Task: estimate the PBE0-D3(BJ)/SMD//B3LYP-D4 result for Si–N bond cleavage in the silicon nitride cluster model Si(NH2)3-N(SiH3)2 by HF with H3PO4 in aqueous solution (associative route in 1 M pre-associated etchant with 3 extra explicit solvent waters) (remark: this method missed its lab check; in ωB97M-V/SMD it lies below a neighboring minimum, so is no barrier from that side).
Answer: Gibbs energy of the second transition state relative to the separated reactants (H transfer, 25 °C) -58.7 kJ/mol

Task: estimate the ωB97M-V/C-PCM//B3LYP-D4 result for the aqueous HF/acetic acid etch step that breaks the Si-O bond of the SiO2 model cluster Si(OSiH3)F2-OSiH3 (associative route in 1 M pre-associated etchant with 3 extra explicit solvent waters) (remark: this method missed its lab check; in ωB97M-V/SMD it lies below a neighboring minimum, so is no barrier from that side).
Answer: Gibbs energy of the second transition state relative to the separated reactants (Si-O breaks and H transfer, 25 °C) 42.2 kJ/mol

Task: estimate the ωB97M-V/SMD//B3LYP-D4 result for water-induced Ga–P bond scission in aqueous Ga(OH)2(H2O)-PH2 (a molecular model of GaP) (microsolvated by 4 additional waters, hydrolysis in pure water) (remark: this method missed its lab check; in ωB97M-V/SMD it lies below a neighboring minimum, so is no barrier from that side; includes the metal's uptake of water; the metal may hold too few waters).
Answer: Gibbs energy of the second transition state relative to the separated reactants (Ga-P breaks, 25 °C) 4.3 kJ/mol

Task: estimate the LC-ωPBE-D3(BJ)/SMD//B3LYP-D4 result for the aqueous cleavage of the Si-Si bond of SiH2F-SiH3 (a cluster model of silicon) by water (3 further explicit waters, in pure water, associative path) (remark: this method missed its lab check; the vibrations don't confirm a saddle).
Answer: Gibbs energy of the second transition state relative to the separated reactants (Si-Si breaks, 25 °C) 104.5 kJ/mol

Q: What does r2SCAN-D4/SMD//B3LYP-D4 give for the aqueous cleavage of the Si-N bond of Si(OH)-NH at a corner of the cage Si4(NH)6, whose other corners bear H (a cluster model of silicon nitride) by acid hydrolysis with H3O⁺ (3 additional explicit water molecules, 1 M etchant, associative mechanism) (remark: this method missed its lab check; in ωB97M-V/SMD it lies below a neighboring minimum, so is no barrier from that side)?
A: The Gibbs energy of the second transition state relative to the separated reactants (Si-N breaks and H transfer, 25 °C) is -18.0 kJ/mol.

Task: estimate the PBE0-D3(BJ)/SMD//B3LYP-D4 result for the wet-etch step in which HF in water breaks the Si-Br bond of SiH3-Br (3 additional explicit water molecules, 1 M etchant, associative mechanism) (remark: this method missed its lab check; no saddle was found, so a constrained structure stands in for it).
Answer: Gibbs energy of the second transition state relative to the separated reactants (Si-Br breaks, 25 °C) 22.9 kJ/mol

Task: estimate the PBE0-D3(BJ)/SMD//B3LYP-D4 result for the hydrolysis of the Ge-Ge bond in Ge(GeH3)2(OH)-GeH3 (a cluster model of germanium) in aqueous solution (direct reaction in pure water with 3 more waters included explicitly, no intermediate adduct) (remark: this method missed its lab check; in ωB97M-V/SMD it lies below a neighboring minimum, so is no barrier from that side).
Answer: Gibbs energy of the second transition state relative to the separated reactants (H transfer, 25 °C) 117.9 kJ/mol

Q: What does LC-ωPBE-D3(BJ)/SMD//B3LYP-D4 give for the aqueous cleavage of the Si-N bond of Si(NHSiH3)2F-NHSiH3 (a cluster model of silicon nitride) by water (helped by NH4⁺) (3 additional explicit water molecules, 1 M etchant, associative mechanism) (remark: this method missed its lab check; in ωB97M-V/SMD it lies below a neighboring minimum, so is no barrier from that side)?
A: The Gibbs energy of the second transition state relative to the separated reactants (H transfer, 25 °C) is 65.9 kJ/mol and the Gibbs energy of the third transition state relative to the separated reactants (2 H transfers, 25 °C) is 58.1 kJ/mol.

Task: estimate the LC-ωPBE-D3(BJ)/SMD//B3LYP-D4 result for HF-promoted aqueous hydrolysis of the Si–H bond in a Si(SiH3)3-H cluster representing silicon (3 additional explicit water molecules, 1 M etchant, associative mechanism) (remark: this method missed its lab check; in ωB97M-V/SMD it lies below a neighboring minimum, so is no barrier from that side).
Answer: Gibbs energy of the second transition state relative to the separated reactants (Si-H breaks and H transfer, 25 °C) 126.8 kJ/mol

Q: What does ωB97M-V/SMD//B3LYP-D4 give for the splitting of Si(OSiH3)(SiH3)2-SiH3 (a cluster standing in for silicon buried under its native oxide film) at its Si-Si bond by HF2⁻ dissolved in water (adduct-free direct pathway, 1 M etchant, 3 added explicit waters) (remark: this method missed its lab check; in ωB97M-V/SMD it lies below a neighboring minimum, so is no barrier from that side)?
A: The Gibbs energy of the second transition state relative to the separated reactants (2 H transfers, 25 °C) is 73.2 kJ/mol.

Task: estimate the r2SCAN-D4/SMD//B3LYP-D4 result for the aqueous cleavage of the B-O bond of B(OH)2-OSi(OH)3 (a cluster model of borosilicate glass) by water (helped by ethylenediamine) (3 further explicit waters, etchant at 1 mol/L, associative path) (remark: this method missed its lab check; in ωB97M-V/SMD it lies below a neighboring minimum, so is no barrier from that side).
Answer: Gibbs energy of the second transition state relative to the separated reactants (2 H transfers, 25 °C) 5.6 kJ/mol

Task: estimate the ωB97M-V/C-PCM//B3LYP-D4 result for the aqueous cleavage of the Si-O bond of Si(OSiH3)2(OH)-OSiH3 (a cluster model of SiO2) by HF with H3PO4 (3 further explicit waters, etchant at 1 mol/L, its parts already together, associative path) (remark: this method missed its lab check; in ωB97M-V/SMD it lies below a neighboring minimum, so is no barrier from that side).
Answer: Gibbs energy of the second transition state relative to the separated reactants (H transfer, 25 °C) 58.1 kJ/mol

Q: What does ωB97M-V/SMD//B3LYP-D4 give for the aqueous oxidation of the Ge-Si bond of GeH(SiH3)2-SiH3 (a cluster model of SiGe) by HO2⁻ (3 further explicit waters, etchant at 1 mol/L, multistep oxidation) (remark: this method missed its lab check; no saddle was found, so a constrained structure stands in for it)?
A: The Gibbs energy of the second transition state relative to the separated reactants (Ge-Si breaks, 25 °C) is 12.1 kJ/mol.

Q: What does ωB97M-V/SMD//B3LYP-D4 give for H3O⁺-assisted cleavage of the Si–O bond by H3PO4 in water for the Si(OH)2F-OSiH3 cluster model of SiO2 (associative route in 1 M pre-associated etchant with 3 extra explicit solvent waters) (remark: this method missed its lab check; in ωB97M-V/SMD it lies below a neighboring minimum, so is no barrier from that side)?
A: The Gibbs energy of the second transition state relative to the separated reactants (2 H transfers, 25 °C) is 60.2 kJ/mol and the Gibbs energy of the third transition state relative to the separated reactants (Si-O breaks, 25 °C) is 59.6 kJ/mol.

Q: What does r2SCAN-D4/SMD//B3LYP-D4 give for Si–Si backbond rupture by F⁻ in an aqueous medium at a Si(100) site modeled as Si(OH)F-Si on an edge of a Si10 cage with H termination (3 additional explicit water molecules, 1 M etchant, associative mechanism) (remark: this method missed its lab check; no saddle was found, so a constrained structure stands in for it)?
A: The Gibbs energy of the second transition state relative to the separated reactants (Si-Si breaks, 25 °C) is 19.6 kJ/mol.

Q: What does PBE0-D3(BJ)/SMD//B3LYP-D4 give for the H2NCH2CH2NH2-assisted aqueous reaction Si(NHSiH3)2F-NHSiH3 + H2O (Si–N cleavage, silicon nitride cluster model) (3 additional explicit water molecules, 1 M etchant, associative mechanism) (remark: this method missed its lab check; in ωB97M-V/SMD it lies below a neighboring minimum, so is no barrier from that side)?
A: The Gibbs energy of the second transition state relative to the separated reactants (H transfer, 25 °C) is 26.3 kJ/mol.

Task: estimate the ωB97M-V/SMD//B3LYP-D4 result for aqueous-phase hydrolytic cleavage of the Si–Cl bond of SiCl2(OH)-Cl with H3O⁺ as the acid (3 additional explicit water molecules, 1 M etchant, associative mechanism) (remark: this method missed its lab check; in ωB97M-V/SMD it lies below a neighboring minimum, so is no barrier from that side; probably too high, as the hydronium must stay beside the bond).
Answer: Gibbs energy of the second transition state relative to the separated reactants (H transfer, 25 °C) 66.4 kJ/mol

Task: estimate the ωB97M-V/SMD//B3LYP-D4 result for Ge–O bond cleavage in Ge(OH)3-OGe(OH)3 (a cluster model of GeO2) by HBr in aqueous solution (associative route in 1 M pre-associated etchant with 3 extra explicit solvent waters) (remark: this method missed its lab check; in ωB97M-V/SMD it lies below a neighboring minimum, so is no barrier from that side).
Answer: Gibbs energy of the second transition state relative to the separated reactants (H transfer, 25 °C) 20.7 kJ/mol

Task: estimate the LC-ωPBE-D3(BJ)/SMD//B3LYP-D4 result for the aqueous cleavage of the Si-O bond of Si(CH(CH3)2)(OH)2-OSiH3 (a cluster model of a low-k film or a silane's monolayer) by water (helped by H3PO4) (3 further explicit waters, etchant at 1 mol/L, associative path) (remark: this method missed its lab check; in ωB97M-V/SMD it lies below a neighboring minimum, so is no barrier from that side).
Answer: Gibbs energy of the second transition state relative to the separated reactants (Si-O breaks and H transfer, 25 °C) 89.8 kJ/mol

Task: estimate the ωB97M-V/C-PCM//B3LYP-D4 result for Ge–O bond cleavage in GeH2(SiH3)-OH (a cluster model of SiGe) by HF in aqueous solution (3 additional explicit water molecules, 1 M etchant, associative mechanism) (remark: this method missed its lab check; no saddle was found, so a constrained structure stands in for it).
Answer: Gibbs energy of the second transition state relative to the separated reactants (Ge-O breaks, 25 °C) 16.2 kJ/mol

Task: estimate the ωB97M-V/C-PCM//B3LYP-D4 result for the aqueous cleavage of the Si-O bond of Si(OH)2F-OSi(OH)3 (a cluster model of SiO2) by HF2⁻ with NH4⁺ (3 further explicit waters, etchant at 1 mol/L, its parts already together, associative path) (remark: this method missed its lab check; in ωB97M-V/SMD it lies below a neighboring minimum, so is no barrier from that side).
Answer: Gibbs energy of the second transition state relative to the separated reactants (2 H transfers, 25 °C) 41.9 kJ/mol

Q: What does ωB97M-V/C-PCM//B3LYP-D4 give for the aqueous-phase attack of the HF2⁻ ion that cleaves the Si–N bond of Si(NH2)(OH)2-NHSiH3 (a cluster representing silicon nitride) (3 additional explicit water molecules, 1 M etchant, associative mechanism) (remark: this method missed its lab check; in ωB97M-V/SMD it lies below a neighboring minimum, so is no barrier from that side)?
A: The Gibbs energy of the second transition state relative to the separated reactants (H transfer, 25 °C) is 35.5 kJ/mol and the Gibbs energy of the third transition state relative to the separated reactants (H transfer, 25 °C) is 32.2 kJ/mol.

Q: What does LC-ωPBE-D3(BJ)/SMD//B3LYP-D4 give for the hydrolysis of the Ge-Ge bond in Ge(GeH3)3-GeH3 (a cluster model of germanium) in aqueous solution (direct reaction in pure water with 3 more waters included explicitly, no intermediate adduct) (remark: this method missed its lab check; in ωB97M-V/SMD it lies below a neighboring minimum, so is no barrier from that side)?
A: The Gibbs energy of the second transition state relative to the separated reactants (H transfer, 25 °C) is 176.0 kJ/mol and the Gibbs energy of the third transition state relative to the separated reactants (H transfer, 25 °C) is 167.3 kJ/mol.

Q: What does ωB97M-V/C-PCM//B3LYP-D4 give for the aqueous cleavage of the Si-O bond of Si(SiH3)3-OH (a cluster model of silicon) by HF (3 further explicit waters, etchant at 1 mol/L, associative path) (remark: this method missed its lab check; in ωB97M-V/SMD it lies below a neighboring minimum, so is no barrier from that side)?
A: The Gibbs energy of the second transition state relative to the separated reactants (Si-O breaks and 2 H transfers, 25 °C) is 72.5 kJ/mol.